Calculated properties

We ran LDA on r²SCAN+rVV10 geometries on a shorted capacitor of polar (Pca21) Hf0.5Zr0.5O2 (001) between Ti-ended TiN(111) electrodes (8 cation planes thick, ordered alloy, rock-salt TiN strained to fit the film, single domain, polarization counted from cubic fluorite, with Al in place of all the outermost cations and 1/2 O removed for each outermost cation at its top interface, polarized toward the top interface) (remark: not checked against measurements; an interface reacted; the reference film became distorted at an interface) and found that its change in electron barrier height at the top interface relative to the stoichiometric interface is 0.13 eV.